Calculated properties

HfNb3C4 (Cmmm, no. 65) was studied in HSE06, where its density of states within about 0.4 eV of the Fermi level equals 0.273 states/eV per atom.
HfZrMoRh (F-43m, no. 216) was studied in PBEsol, where its density of states within about 0.4 eV of the Fermi level equals 0.814 states/eV per atom.
The V_P[0] defect in Ga4AlN4P (Imm2, no. 44) (periodic cell with 50 atoms) was studied in r2SCAN+D3(BJ)+SOC, where its density of states within about 0.4 eV of the Fermi level equals 0.099 states/eV per atom.
The In_Rh[0] defect in Y3Rh2AuIn3 (P31m, no. 157) (periodic cell with 27 atoms) was studied in HSE06, where its density of states within about 0.4 eV of the Fermi level equals 0.483 states/eV per atom.
ZrRhNiIn (F-43m, no. 216) was studied in r2SCAN+rVV10+SOC, where its density of states within about 0.4 eV of the Fermi level equals 0.746 states/eV per atom.
Ti2FeRh5B2 (P4/mbm, no. 127) was studied in r²SCAN, where its density of states within about 0.4 eV of the Fermi level equals 0.648 states/eV per atom, its spin polarisation near the Fermi level equals -5.65 % and its largest spin moment on one atom equals 3.388 μB.
Within PBEsol, the V_Sc[0] defect (site 2 of 2) in Sc3SeS2 (Immm, no. 71) (periodic cell with 30 atoms) is found to have a density of states within about 0.4 eV of the Fermi level of 0.465 states/eV per atom.
The Ta_Nb[0] defect in Ta4NbCN4 (P3m1, no. 156) (periodic cell with 40 atoms) was studied in AM05, where its density of states within about 0.4 eV of the Fermi level equals 0.318 states/eV per atom.
Within HSEsol, Pt3Cu (C2/m, no. 12) is found to have a density of states within about 0.4 eV of the Fermi level of 0.714 states/eV per atom.
Within HSE06, the Pt_Al defect in β-Mn-type Mo3Al2C (12.5% Pt-doped) (remark: doubtful: the cells may differ in a second way, such as a distortion that only some of them made, so their differences needn't come from the stated change) is found to have a density of states within about 0.4 eV of the Fermi level of 0.431 states/eV per atom.
Within PBEsol, Si2CGe (Pmc21, no. 26) is found to have a density of states within about 0.4 eV of the Fermi level of 0.118 states/eV per atom.
A neutral Sr interstitial in Sr6AuN (C2/m) (32-atom cell) was studied in rev-vdW-DF2, where its density of states within about 0.4 eV of the Fermi level equals 0.799 states/eV per atom.
A neutral Cu vacancy (site 3 of 3) in CaCu12 (C2/m) (26-atom cell) was studied in HSEsol, where its density of states within about 0.4 eV of the Fermi level equals 0.241 states/eV per atom.
Within HSEsol, Hf3NiO (Cmcm, no. 63) is found to have a density of states within about 0.4 eV of the Fermi level of 0.464 states/eV per atom.
Within r²SCAN, the Rh_Co defect in Ir2CoPt (P4mm, no. 99) (1 out of 8) is found to have a density of states within about 0.4 eV of the Fermi level of 1.000 states/eV per atom, a spin polarisation near the Fermi level of -13.41 %, a net spin moment of the cell of 12.67 μB and a largest spin moment on one atom of 1.973 μB.
The Ru_Fe defect (13-fold site) in Fe4Co2SnSi (P-4m2, no. 115) (1 out of 16) was studied in r²SCAN, where its density of states within about 0.4 eV of the Fermi level equals 0.601 states/eV per atom, its spin polarisation near the Fermi level equals -34.17 %, its net spin moment of the cell equals 46.89 μB and its largest spin moment on one atom equals 3.018 μB.